Computed values

With HSE06-D3(BJ)//r2SCAN+rVV10, we obtain for the reaction Y(Me2amd)* + 2 F* → Y vacancy + YF2(Me2amd)(g) (Me2amd = N,N'-dimethylacetamidinate) at a top Y atom (originally bonded to 8 F) on YF3 (010) surface (lateral cell area of 1.66 nm²) (remark: not checked against measurements) a desorption energy of the etch product of 5.34 eV.
Calculations on the gas-phase dissociative ionization e⁻ + GaEt3 → GaEt2 + C2H5⁺ + 2 e⁻ with CCSD(T)//ωB97X-D3(BJ) (remark: not checked against measurements) yield a thermochemical threshold energy at 0 K of 11.15 eV.
Calculations on a Zn_Sb center in orthorhombic Sb2Se3 (Pnma) (substitutional on Wyckoff letter c (multiplicity 4), selenium coordination number 6, mean neighbour distance 2.95 Å) with r2SCAN+rVV10 yield a distance from the Zn atom to its nearest neighbour, Se (charge +1) of 2.40 Å, a displacement of the Zn atom from the lattice site (charge +1) of 0.81 Å, a distance from the Zn atom to its nearest neighbour, Se (charge -1) of 2.46 Å and a displacement of the Zn atom from the lattice site (charge -1) of 0.86 Å.
With r2SCAN with HSE06 band edges, we obtain for Si on Pb's site in Pb2ZrTiO6 (R3m) (on the 3a site with 9 O neighbours at a mean 2.77 Å) (remark: such peaks were too low in GaN) an emission peak if radiative (hole capture at charge 0) of 1.27 eV.
With r²SCAN, we obtain for an O atom (bonded to 2 In and 1 Ga; 2.73 Å from the defect) at an O vacancy holding one H (charge -1; as H on metal; the missing O was bonded to 1 In, 2 Ga and 1 Zn; nearest metals Ga at 1.8 Å, Ga at 2.1 Å, In at 2.3 Å, Zn at 2.4 Å and In at 3.7 Å) in amorphous form of InGaZnO4 (remark: such values missed their lab check; a learned potential made the glass; metals trap two of the electrons, and in HSE06 such forms are almost never as stable as charge +1) a quadrupole coupling C_Q of ¹⁷O of 4.74 MHz and a field-gradient asymmetry η of 0.60.
Calculations on the isolated neutral P–Mo diatomic system (lowest state found, φ defined by V(r) = (Z_1Z_2e²/4πε_0r)φ(r)) with scalar-relativistic r2SCAN (remark: not checked against measurements) yield a screening function (0.2 Å apart) of 0.251, a screening function (0.25 Å apart) of 0.192, a screening function (0.3 Å apart) of 0.151, a screening function (0.35 Å apart) of 0.122, a screening function (0.4 Å apart) of 0.100 and a screening function (0.45 Å apart) of 0.0810.
With B2GP-PLYP-D3(BJ)//ωB97X-D3(BJ), we obtain for the gas-phase electron-impact dissociative ionization e + ZrOCl → ZrCl⁺ + O + 2e (remark: not checked against measurements) a thermochemical threshold energy at 0 K of 14.53 eV.
Calculations on pentakis(dimethylamido)tantalum adsorbed on a full inhibitor layer of bis(dimethylamino)dimethylsilane (bound by SiMe2(NMe2)2 → SiC4H12N* + C2H6N*; 1.3 per nm²) on bare W(110) surface (lateral cell area: 1.48 nm²) with transition-state theory on r2SCAN+rVV10 (remark: not checked against measurements; with estimated vibrations) yield a log10 of the rate constant of molecular desorption in s⁻¹ (150 °C) of 12.1.
With r²SCAN, we obtain for C on Si's site next to interstitial H in 4H-SiC (P63mc) (4H polytype, charge +1, Cs symmetry, atom: the defect's C, with 3 C and 1 H as neighbours) an on-site force constant (stiffest axis, with all other atoms held) of 29.1 eV/Å², an on-site force constant (middle axis, with all other atoms held) of 28.7 eV/Å² and an on-site force constant (softest axis, with all other atoms held) of 19.1 eV/Å².
With PBEsol on HSE06 geometries, we obtain for Si on Al's site in alpha-Al2O3 (R-3c) (charge 0, spin 1/2, about C3 symmetry) (remark: this charge is never the stable one) a net spin on all the Al atoms of 0.06 electrons, a net spin on all the O atoms of 0.48 electrons and a net spin on all the Si atoms of 0.46 electrons.
With LAK on r2SCAN geometries, we obtain for a Ga atom (bonded to 4 O; to 5 O without the defect; 2.36 Å from the defect) at an O vacancy (charge +2; the missing O was bonded to 2 In, 1 Ga and 1 Zn; nearest metals Zn at 2.0 Å, Ga at 2.4 Å, In at 2.4 Å, In at 2.4 Å and Zn at 3.2 Å) in amorphous oxide with a metal composition of In:Ga:Zn = 2:1:2 (remark: such values missed their lab check; a learned potential made the glass; includes a lasting rearrangement of the glass) a quadrupole coupling C_Q of ⁷¹Ga of 22.3 MHz.
With ωB97M-V//ωB97X-D3(BJ), we obtain for the gas-phase dissociation Ru(CO)3(CNMe)⁺ → Ru(CO)3⁺ + CNMe (CNMe: methyl isocyanide) (remark: not checked against measurements; far from the other functionals) a dissociation energy at 0 K of 2.69 eV.
With r2SCAN+rVV10, we obtain for an O atom (in ClMoO2; bonded to Mo, and to Hf of the surface; O-Mo 1.72 Å, O-surface Hf 2.29 Å) of the adsorbed product of the step MoO2Cl2 → MoO2Cl* + Cl* on clean monoclinic HfO2(-111) surface (0.76 nm⁻² coverage) (remark: the product may have lower forms) a height above the adsorbate-free surface's top heavy atom of 1.0 Å.
With ωB97M-V/SMD//B3LYP-D4 with no outer waters, we obtain for [CrCl3(OH)(H2O)2]− in water (spin-3/2 octahedral complex) an intrinsic atomic orbital charge on Cr of 1.32 e, a mean intrinsic atomic orbital charge per Cl ligand of -0.66 e, a mean intrinsic atomic orbital charge per water ligand of 0.13 e, an intrinsic atomic orbital charge on the hydroxide ligand of -0.60 e, an intrinsic atomic orbital charge on the most positive H of 0.430 e and a spin population on Cr of 2.94.
Calculations on an O atom (bonded to 2 Ga and 2 Zn; 3.97 Å from the defect) at an O vacancy holding one H (charge +1; as H on metal; the missing O was bonded to 1 In, 1 Ga and 2 Zn; nearest metals Ga at 1.7 Å, Zn at 2.1 Å, Zn at 2.3 Å, In at 2.8 Å and Ga at 3.5 Å) in amorphous oxide with a metal composition of In:Ga:Zn = 1:3:2 with LAK on r2SCAN geometries (remark: such values missed their lab check; a learned potential made the glass) yield a quadrupole coupling C_Q of ¹⁷O of 1.33 MHz.
Calculations on tetragonal (P42/nmc) ZrO2 with Ge on 12.5% of the cation sites, the dopants occupying adjacent cation planes in turn, normal to the c axis of the polar phase (fully relaxed Zr28Ge4O64 supercell) with HSE06 on r2SCAN+rVV10 geometries (remark: the same calculation in r2SCAN+rVV10 missed its lab check) yield an energy relative to the antipolar Pbca phase of -130.0 meV per formula unit.